We ran r²SCAN on fcc Cu with interstitial C at its Σ5 (310)[001] symmetric tilt grain boundary (carbon at an areal density of one atom per 0.20 nm² of interface, tensile loading normal to the interface at 0 K, no transverse strain allowed, 40-site bicrystal with a minimum width of 3.6 Å and interfaces 12 Å apart) and found that its mean lateral stress σ_lat at the normal-stress peak, tension positive is 8.8 GPa and its in-plane shear stress on the boundary at peak normal stress is 0.0 GPa.